Simulation summary

Formula & Symmetry & Method & Result \\
\hline
AlInO4Zn & Cmcm & r2SCAN, harmonic & 1D u_rms(In) at 298 K (r2SCAN) 0.0637 angstrom \\
Ti3ZnN & Cmcm & DFT-r2SCAN & volume per atom 13.5 Å³ per atom \\